Computed values

We ran TASK on r²SCAN geometries on germanium (space group Fd-3m) substitutionally doped with cadmium to 3.4×10²⁰ atoms/cm³ (0.781 atomic percent) (periodic dopants in the neutral charge state, undoped r2SCAN lattice vectors, spin-orbit effects omitted, bottom of the conduction band taken at L) (remark: the same calculation in HSE06 missed its lab check; the band edge that is followed isn't the host's outermost in this method) and found that its calculated change in the band gap (undoped host with as many holes in jellium) is 0.008 eV.